Computed values

Crystal	Symmetry	Case	Method	Remark	Result
Ba4YCuW2O12	P4/mmm, no. 123	p-type conduction	r2SCAN+SOC	The undoped crystal's own electrons and holes change the coefficient by 10 μV/K or more up to 10²⁰ per cm³ at 300 K, up to 10²¹ at 600 K and up to 10²¹ at 900 K, and the second set's often at heavier doping and lower temperature too. Those values, of which some even have their sign reversed, hang on the gap, and on giving electrons and holes the same relaxation time. r2SCAN usually makes a gap too narrow. HSE06 gives these bands a gap of 1.37 eV	S at carrier concentration 1e+18 cm⁻³ and T = 300 K -72 uV/K; S at carrier concentration 1e+19 cm⁻³ and T = 300 K 42 uV/K; S at carrier concentration 1e+20 cm⁻³ and T = 300 K 257 uV/K; S at carrier concentration 1e+21 cm⁻³ and T = 300 K 108 uV/K
ordered ZnSe0.2S0.8	P3m1, no. 156	p-type conduction	HSE06+SOC	-	S at carrier concentration 1e+18 cm⁻³ and T = 300 K 379 uV/K; S at carrier concentration 1e+19 cm⁻³ and T = 300 K 186 uV/K; S at carrier concentration 1e+20 cm⁻³ and T = 300 K 71 uV/K; S at carrier concentration 1e+21 cm⁻³ and T = 300 K 25 uV/K
KAs4O6Cl	P6/mmm, no. 191	conduction-band electrons	HSE06+SOC	-	S at carrier concentration 1e+18 cm⁻³ and T = 300 K -570 uV/K; S at carrier concentration 1e+19 cm⁻³ and T = 300 K -374 uV/K; S at carrier concentration 1e+20 cm⁻³ and T = 300 K -189 uV/K; S at carrier concentration 1e+21 cm⁻³ and T = 300 K -71 uV/K
Lu6WO12	R-3, no. 148	p-type conduction	r2SCAN+SOC	The holes are so heavy that they may hop rather than move in bands, which the calculation assumes	S at carrier concentration 1e+18 cm⁻³ and T = 300 K 754 uV/K; S at carrier concentration 1e+19 cm⁻³ and T = 300 K 555 uV/K; S at carrier concentration 1e+20 cm⁻³ and T = 300 K 358 uV/K; S at carrier concentration 1e+21 cm⁻³ and T = 300 K 164 uV/K
C6H4AgN5	P-1	electrons	r2SCAN+SOC	The electrons are so heavy that they may hop rather than move in bands, which the calculation assumes	S at carrier concentration 1e+18 cm⁻³ and T = 300 K -706 uV/K; S at carrier concentration 1e+19 cm⁻³ and T = 300 K -508 uV/K; S at carrier concentration 1e+20 cm⁻³ and T = 300 K -310 uV/K; S at carrier concentration 1e+21 cm⁻³ and T = 300 K -113 uV/K
rock-salt potassium bromide	Fm-3m, no. 225	p-type conduction	HSE06+SOC	-	S at carrier concentration 1e+18 cm⁻³ and T = 300 K 647 uV/K; S at carrier concentration 1e+19 cm⁻³ and T = 300 K 449 uV/K; S at carrier concentration 1e+20 cm⁻³ and T = 300 K 256 uV/K; S at carrier concentration 1e+21 cm⁻³ and T = 300 K 96 uV/K
tetragonal perovskite strontium hafnate	-	conduction-band electrons	r2SCAN+SOC	-	S at carrier concentration 1e+18 cm⁻³ and T = 300 K -460 uV/K; S at carrier concentration 1e+19 cm⁻³ and T = 300 K -268 uV/K; S at carrier concentration 1e+20 cm⁻³ and T = 300 K -120 uV/K; S at carrier concentration 1e+21 cm⁻³ and T = 300 K -44 uV/K
CaBiO3	R3	electrons	r2SCAN+SOC	The undoped crystal's own electrons and holes change the coefficient by 10 μV/K or more up to 10¹⁸ per cm³ at 900 K, and the second set's often at heavier doping and lower temperature too. Those values hang on the gap, and on giving electrons and holes the same relaxation time. r2SCAN usually makes a gap too narrow. HSE06 gives these bands a gap of 1.66 eV	S at carrier concentration 1e+18 cm⁻³ and T = 300 K -546 uV/K; S at carrier concentration 1e+19 cm⁻³ and T = 300 K -349 uV/K; S at carrier concentration 1e+20 cm⁻³ and T = 300 K -165 uV/K; S at carrier concentration 1e+21 cm⁻³ and T = 300 K -48 uV/K
AuIrSe2	R-3m	electrons	HSE06+SOC	-	S at carrier concentration 1e+18 cm⁻³ and T = 300 K -516 uV/K; S at carrier concentration 1e+19 cm⁻³ and T = 300 K -320 uV/K; S at carrier concentration 1e+20 cm⁻³ and T = 300 K -141 uV/K; S at carrier concentration 1e+21 cm⁻³ and T = 300 K -40 uV/K
HgZn2S3	Fdd2, no. 43	p-type conduction	HSE06+SOC	-	S at carrier concentration 1e+18 cm⁻³ and T = 300 K 555 uV/K; S at carrier concentration 1e+19 cm⁻³ and T = 300 K 360 uV/K; S at carrier concentration 1e+20 cm⁻³ and T = 300 K 186 uV/K; S at carrier concentration 1e+21 cm⁻³ and T = 300 K 59 uV/K
Al3O3N	R-3m, no. 166	conduction-band electrons	r2SCAN+SOC	-	S at carrier concentration 1e+18 cm⁻³ and T = 300 K -371 uV/K; S at carrier concentration 1e+19 cm⁻³ and T = 300 K -184 uV/K; S at carrier concentration 1e+20 cm⁻³ and T = 300 K -54 uV/K
Mg2PdO4	Cmmm, no. 65	conduction-band electrons	r2SCAN+SOC	-	S at carrier concentration 1e+18 cm⁻³ and T = 300 K -625 uV/K; S at carrier concentration 1e+19 cm⁻³ and T = 300 K -428 uV/K; S at carrier concentration 1e+20 cm⁻³ and T = 300 K -236 uV/K; S at carrier concentration 1e+21 cm⁻³ and T = 300 K -85 uV/K